Computed values

SevenNet-l3i5 (machine-learned potential) predicts that CuNb₂C MAX phase has an isotropic shear modulus μ (Hill approximation) of 59.69 GPa, a VRH-averaged elastic modulus E of 161.7 GPa, an elastic constant C11 of 240.1 GPa, an elastic constant C12 of 134.2 GPa, an elastic constant C13 of 167.3 GPa and an elastic constant C33 of 256.6 GPa.
PET-OMAD-S (machine-learned potential) predicts that Mg2SnGeO6 (R3) has an isotropic shear modulus μ (Hill approximation) of 87.84 GPa, a VRH-averaged elastic modulus E of 222.2 GPa, a highest Gamma-point phonon wavenumber of the calculated cell of 646.7 cm⁻¹, a mixing energy relative to MgGeO₃ and MgSnO₃ in the R3̄ structure of 10.52 meV/atom, a ν (Hill average) of 0.265 and an aggregate compressional wave velocity VP of 7.202 km/s.